{"formula": "Ca2AuCu", "sg": "Amm2", "xc": "PBEsol", "E_form [eV/atom]": -0.5}
{"formula": "Ba3PdO4", "sg": "I4/mmm", "xc": "HSE06", "E_form [eV/atom]": -2.1}
{"formula": "Sn4N4At3Br", "sg": "Fmm2", "xc": "vdW-DF2", "E_form [eV/atom]": 0.1}
{"formula": "Sr2PdZn", "sg": "R3m", "xc": "PET-OMat-S (machine-learned potential)", "E_form [eV/atom]": -0.5}
{"formula": "Nb2WMoC4", "sg": "Cm", "xc": "PET-OMat-S (machine-learned potential)", "E_form [eV/atom]": -0.2}
{"formula": "SbGa2NAs2", "sg": "Imm2", "xc": "PBEsol", "E_form [eV/atom]": 0.1}
{"formula": "HfTaNbAl9", "sg": "Fmm2", "xc": "GAM", "E_form [eV/atom]": -0.4}
{"formula": "InAlS3", "sg": "Cmc2_1", "xc": "LDA", "E_form [eV/atom]": -0.9}
{"formula": "AcAgOSe", "sg": "P4/nmm", "xc": "vdW-DF-cx", "E_form [eV/atom]": -2.1}
{"formula": "TiSnS3Se", "sg": "Cm", "xc": "r2SCAN+rVV10", "E_form [eV/atom]": -1.0}
{"formula": "MgYPdGa", "sg": "F-43m", "xc": "PBEsol", "E_form [eV/atom]": -0.6}
{"formula": "ScNaF4", "sg": "P4/mmm", "xc": "RPA@r2SCAN", "E_form [eV/atom]": -3.8}